Calculated properties

| Compound | Symmetry | Case | Theory | Result |
|---|---|---|---|---|
| orthorhombic SrIrO3 (001) | - | 11.0 Å thick film | DFT (PBEsol) | conduction band minimum below the vacuum level 4.93 eV |
| tetragonal Ta8Ir | #139 | Vac_Ta^0 (14-fold site), periodic cell with 27 atoms | DFT (r2SCAN) | density of states N(E) averaged over approximately EF ± 0.4 eV 0.954 states/eV per atom |